PW91 run on rutile tungsten dioxide (space group P4_2/mnm) finished: lowest zone-centre optic mode frequency (negative when imaginary) = 138.5 1/cm
DFT (PBEsol) run on hcp copper finished: lowest zone-centre optic mode frequency (negative when imaginary) = 112.0 1/cm
SevenNet-l3i5 (machine-learned potential) run on ZnSiPSb (space group I2_12_12_1) finished: lowest zone-centre optic mode frequency (negative when imaginary) = 80.48 1/cm
DFT (r2SCAN) run on NiSe (nickel selenide) (space group P4_2/mmc), -1.5% uniaxial strain parallel to [001] (remark: doubtful) finished: lowest zone-centre optic mode frequency (negative when imaginary) = 129.6 1/cm
DFT (PBE) run on YScGaN3 (space group P3m1), -3% equibiaxial strain in (0001) finished: lowest zone-centre optic mode frequency (negative when imaginary) = 97.60 1/cm, one-third of the trace of the high-frequency dielectric tensor = 9.824
PBE+D3(BJ) run on BeZnSeTe (space group Pmm2) finished: lowest zone-centre optic mode frequency (negative when imaginary) = 41.63 1/cm, one-third of the trace of the high-frequency dielectric tensor = 7.419
SevenNet-0 (machine-learned potential) run on Nb7Pt6 (space group R-3m) finished: lowest zone-centre optic mode frequency (negative when imaginary) = 32.53 1/cm
DFT (PBEsol) run on NaTi2CP (space group P4mm) finished: lowest zone-centre optic mode frequency (negative when imaginary) = 102.6 1/cm
SevenNet-0 (machine-learned potential) run on RuZr3Ni2Si3 (space group P3m1) finished: lowest zone-centre optic mode frequency (negative when imaginary) = 72.57 1/cm
DFT (r2SCAN) run on AcN (space group P63mc) finished: lowest zone-centre optic mode frequency (negative when imaginary) = 64.83 1/cm
DFT (PBEsol) run on cubic perovskite BaMoO3 (space group Pm-3m), +1% biaxial strain in the (110) plane finished: lowest zone-centre optic mode frequency (negative when imaginary) = 128.7 1/cm
GFN1-xTB (tight binding) run on CuAu-ordered GaAlAs2 (space group P-4m2) finished: lowest zone-centre optic mode frequency (negative when imaginary) = 57.05 1/cm
PET-MAD-S 1.6 (machine-learned potential) run on HfZr2WCl12 (space group R-3m) finished: lowest zone-centre optic mode frequency (negative when imaginary) = -52.04 1/cm
MACE-MPA-0 (machine-learned potential) run on Cs2Na2Sb2O5 (space group Cm) finished: lowest zone-centre optic mode frequency (negative when imaginary) = 34.78 1/cm
DFT (r2SCAN) run on InAlNSb (space group R3m) finished: lowest zone-centre optic mode frequency (negative when imaginary) = 68.91 1/cm
MEAM (force field) run on CoAl3 (space group P4/mmm), +2.4% biaxial strain in the (001) plane finished: lowest zone-centre optic mode frequency (negative when imaginary) = 126.2 1/cm
CHGNet 0.3.0+D3(BJ) (machine-learned potential) run on Ga3Al2As3Sb2 (space group I-4m2), external pressure of 1.5 GPa finished: lowest zone-centre optic mode frequency (negative when imaginary) = 21.23 1/cm
rev-vdW-DF2 run on PdTe2 (palladium ditelluride) (space group P-3m1) finished: lowest zone-centre optic mode frequency (negative when imaginary) = 71.08 1/cm
DFT (PBEsol) run on Zn4WO7 (space group F-43m) finished: lowest zone-centre optic mode frequency (negative when imaginary) = 66.83 1/cm
r2SCAN+D4 run on Ga2PAs (space group P3m1), on the lattice of In2PAs finished: lowest zone-centre optic mode frequency (negative when imaginary) = 56.18 1/cm
SevenNet-0 (machine-learned potential) run on W2MoCrN4 (space group P3m1) finished: lowest zone-centre optic mode frequency (negative when imaginary) = 32.53 1/cm
vdW-DF-C09 run on NiBr2 (nickel(II) bromide) (space group P4_2/mnm) (remark: doubtful) finished: lowest zone-centre optic mode frequency (negative when imaginary) = 30.73 1/cm
SevenNet-0 (machine-learned potential) run on In2AlGaO6 (space group R3) finished: lowest zone-centre optic mode frequency (negative when imaginary) = 130.9 1/cm
GFN1-xTB (tight binding) run on hexagonal diamond Sn (space group P63/mmc) finished: lowest zone-centre optic mode frequency (negative when imaginary) = 22.06 1/cm
DFT (PBE) run on CdS (cadmium sulphide) (space group P6_3mc), cell parameters taken from CdSe finished: lowest zone-centre optic mode frequency (negative when imaginary) = 49.49 1/cm
PET-OMat-S (machine-learned potential) run on IrNiGe (space group Pmn2_1) finished: lowest zone-centre optic mode frequency (negative when imaginary) = 62.59 1/cm
PET-OMat-S (machine-learned potential) run on PtCo2Si6 (space group Immm) finished: lowest zone-centre optic mode frequency (negative when imaginary) = 96.62 1/cm
EAM (force field) run on ordered W0.5Mo0.5 (space group Cmmm), -2% equibiaxial strain in (010) finished: lowest zone-centre optic mode frequency (negative when imaginary) = 157.9 1/cm
DFT-LDA run on Rb2Na2PBr (space group P4mm) finished: lowest zone-centre optic mode frequency (negative when imaginary) = 49.66 1/cm
PET-MAD-S 1.6 (machine-learned potential) run on TiW (space group Cmmm), +3.6% shear strain between [010] and [100] finished: lowest zone-centre optic mode frequency (negative when imaginary) = 142.7 1/cm
GFN1-xTB (tight binding) run on InGaN2 (space group P3m1), +1.5% biaxial strain in the (10-10) plane, other dimensions held finished: lowest zone-centre optic mode frequency (negative when imaginary) = 80.42 1/cm
DFT (r2SCAN) run on Zr3Ag (space group Pm-3m) finished: lowest zone-centre optic mode frequency (negative when imaginary) = 102.3 1/cm